crystal  symmetry  case  method  surface energy [J/m²]
CsLiCdP2O7  Pmc21  (210) slab, top layer half a plane of O, then half a plane of Cs2Li4O4, half a plane of O and O  r²SCAN  0.7
Y3Co2  Pnnm  (010) slab, top layer Co, then Y  r²SCAN  1.2